We ran r2SCAN meta-GGA on ScAlF6 in R-3 and found that its calculated energy gap is 7.52 eV.